- the gas-phase dissociation MgH(vinyl) → MgH + C2H3: PBE0-D3(BJ)//ωB97X-D3(BJ) (remark: not checked against measurements) bond cleavage energy at 0 K 2.88 eV
- the gas-phase dissociation SeOCl2 → SeOCl + Cl: ωB97M-V//ωB97X-D3(BJ) (remark: not checked against measurements) bond cleavage energy at 0 K 2.15 eV
- gas-phase dissociation C6H5Br → Ph + Br, parent molecule: bromobenzene: CCSD(T)//ωB97X-D3(BJ) (remark: not checked against measurements) bond cleavage energy at 0 K 3.47 eV
- dissociation of MoBr₂(CO) into MoBr(CO) and Br in the gas phase: B2GP-PLYP-D3(BJ)//ωB97X-D3(BJ) (remark: not checked against measurements) bond cleavage energy at 0 K 3.04 eV
- gas-phase dissociation RhCp(PH3) → Rh(PH3) + Cp: B2GP-PLYP-D3(BJ)//ωB97X-D3(BJ) (remark: not checked against measurements; a ground state's spin is unsure) bond cleavage energy at 0 K 2.92 eV
- the gas-phase dissociation GeCl(OH)2 → GeCl(OH) + OH: ωB97M-V//ωB97X-D3(BJ) (remark: not checked against measurements) bond cleavage energy at 0 K 2.00 eV
- dissociation of SnHF into SnH and F in the gas phase: CCSD(T)//ωB97X-D3(BJ) (remark: not checked against measurements) bond cleavage energy at 0 K 4.94 eV
- the gas-phase dissociation Ti(OEt)4 → Ti(OEt)3 + OEt: ωB97M-V//ωB97X-D3(BJ) (remark: not checked against measurements; a structure keeps a stray imaginary mode) bond cleavage energy at 0 K 3.85 eV